Calculated properties

According to SevenNet-0+D3(BJ) (machine-learned potential), Bi$_{4}$SnSiO$_{10}$ in Cm, no. 8 has a shear modulus (Hill average) of 36.74 GPa, a Young's modulus (Hill average) of 91.79 GPa, a highest zone-centre vibration of the computed cell of 883.8 cm⁻¹, a Poisson's ratio (Hill average) of 0.249, a longitudinal speed of sound in a polycrystal of 3.710 km/s and a transverse speed of sound in a polycrystal of 2.144 km/s. At the PET-OMAD-S (machine-learned potential) level, a neutral vacancy on the Y sublattice (VY) (next to 1 Au and 1 O) in Y$_{4}$AuGaO (yttrium gold gallium oxide) in P2$_{1}$/m, no. 11 (relative to the pure elements, supercell of 28 atoms) shows a formation energy of 2.46 eV. At the PBEsol level, ScFeSi (scandium iron silicide) in P4/nmm, no. 129 shows a lattice constant a of 3.886 Å, a lattice constant c of 6.004 Å, a density of 4.720 g/cm³, a mean distance to the nearest neighbour of 2.422 Å and a shortest distance between two atoms of 2.284 Å. According to PET-OMat-S (machine-learned potential), PtNi6 in R-3m has a shear modulus (Hill average) of 93.60 GPa, a Young's modulus (Hill average) of 244.3 GPa, an elastic constant C11 of 361.6 GPa, an elastic constant C12 of 152.5 GPa, an elastic constant C13 of 121.3 GPa and an elastic constant C33 of 365.3 GPa. According to r2SCAN, a (100) slab of SrAu$_{2}$SiSe$_{4}$ in I222, no. 23 (16.4 Å slab) has an ionization energy of 5.29 eV. According to r²SCAN+D3(BJ), a neutral vacancy on the Se sublattice (VSe) in alpha-Bi$_{2}$SeO$_{5}$ (calculated in a cell of 32 atoms) has a mean outward shift of the defect site's first shell of neighbours of 0.517 Å and a largest shift of a host atom of 1.169 Å. According to AM05, a neutral vacancy on the Ga sublattice (VGa) in intermetallic OsGa$_{2}$ in Fddd, no. 70 (supercell of 36 atoms, under gallium-rich conditions) (remark: doubtful: it includes the strain energy of another functional's geometry) has a formation energy of 3.09 eV. At the vdW-DF level, P replacing O (PO) (2-fold site) in In$_{2}$Ti$_{2}$O$_{7}$ (indium titanium oxide) in C2/m, no. 12 (substitution level 1/21) (remark: doubtful: it includes the strain energy of another functional's geometry) shows a substitution energy of 6.47 eV. According to PBEsol, a neutral Sr-on-K antisite defect (SrK) in K$_{2}$SrNiN$_{6}$O$_{12}$ in Fm-3, no. 202 (relative to the pure elements, supercell of 44 atoms) has a formation energy of -1.19 eV. According to SG4, Re replacing Ti (ReTi) in CaTi$_{2}$O$_{4}$ (calcium titanium oxide) in Cmcm, no. 63 (substitution level 1/12) has a density of states within about 0.4 eV of the Fermi level of 0.398 states/eV per atom. According to r²SCAN+rVV10, the (11-20) surface of InNiO3 in R3c (5.2 Å film) has a net magnetic moment of 0.20 μB/atom. According to r²SCAN+SOC, Hg substituting for Zn in BaCaZnS3 in Cmcm (1 in 6) has a theoretical widest gap near the Fermi level of 2.474 eV and a theoretical gap between filled and empty levels of 2.474 eV. According to HSE06, Hg substituting for Ag in AgZn2AlTe4 in I-42m (1 in 4) has a theoretical widest gap near the Fermi level of 1.602 eV and a theoretical gap between filled and empty levels of 0.000 eV. According to PBEsol, Zr$_{4}$Pt$_{4}$SnGeSi$_{2}$ in Pm, no. 6 has a volume of 19.4 Å³/atom. According to HSE06, the (100) surface of FrTl2Cl3 in I4/mmm (4.7 Å film) has an electron affinity of 1.50 eV. According to G0W0+BSE, TeSe3O8 in Pm has a median energy of the optical transitions of 7.163 eV. At the r²SCAN+rVV10 level, a neutral Pd-on-Pt antisite in PtPd in P-6m2 (36-atom cell, Pt-rich) (remark: doubtful: it includes the strain energy of another functional's geometry) shows a formation energy of 0.04 eV. At the r²SCAN+rVV10 level, P replacing Si (PSi) (site 7 of 7) in SiC in Cm, no. 8 (7.14% P-doped) shows a density of states within about 0.4 eV of the Fermi level of 0.106 states/eV per atom. According to MS-PBEl, intermetallic MgAg$_{8}$In$_{2}$ in C2/m, no. 12 has a theoretical band gap of 0.00 eV. At the PBEsol level, Ag$_{6}$SbAsO$_{8}$ in P23, no. 195 shows a density of states within about 0.4 eV of the Fermi level of 0.372 states/eV per atom and a highest zone-centre vibration of the computed cell of 702.0 cm⁻¹. According to r2SCAN, the (100) surface of Pd2Au3Sn2 in C2/m (13.8 Å film) has a work function of 4.52 eV. According to r2SCAN, YScZnIn in F-43m has a formation energy of -0.48 eV/atom. At the PBEsol level, a (100) slab of D022 VPd$_{3}$ in I4/mmm, no. 139 (7.6 Å slab) (remark: not the ground state) shows a work function of 4.83 eV. According to r2SCAN, a neutral Ge interstitial ($\mathrm{Ge_{i}}$) in SnGe$_{13}$ (tin germanide) in P1, no. 1 (calculated in a cell of 28 atoms) has a density of states within about 0.4 eV of the Fermi level of 0.148 states/eV per atom.